{"compound": "Hg2ZrSb", "space_group": "I-4m2, No. 119", "method": "HSEsol", "calculated energy gap [eV]": 0.00}
{"compound": "PrKS2", "space_group": "R-3m, No. 166", "system": "biaxial ε_∥ = +0.8%, (0001) plane", "method": "PBEsol", "remark": "doubtful: the cell may not be fully relaxed", "mean distance to the closest neighbouring atom [Å]": 2.914, "d_min(S–first shell) [Å]": 2.816, "longest S–X distance (X = first-shell neighbor) [Å]": 2.816}
{"compound": "Cr5NiTe8", "space_group": "P2/m", "system": "-0.5% biaxial strain in the (001) plane", "method": "MACE-MPA-0 (machine-learned potential)", "energy difference ΔE with respect to the unstrained lattice [meV/atom]": 0.304, "mean in-plane normal stress in the tension-positive convention [GPa]": -0.409}
{"compound": "CaBiSbB2O7", "space_group": "R3", "method": "SCAN", "remark": "doubtful: it includes the strain energy of another functional's geometry", "ΔE_f [eV atom⁻¹]": -2.22}